PET-OMat-S (machine-learned potential) predicts that TiFeNiAl (F-43m) (+3% biaxial strain in the (001) plane) has a ΔE vs. the undeformed cell of 12.69 meV atom⁻¹ and a direction-averaged in-plane stress σ_ip (positive for tension) of 6.117 GPa.
SCAN predicts that ordered Sr0.5Ca0.5Ag2S2 (C2/m, #12) (remark: doubtful: it includes the strain energy of another functional's geometry) has a ΔE_f of -1.0 eV atom⁻¹.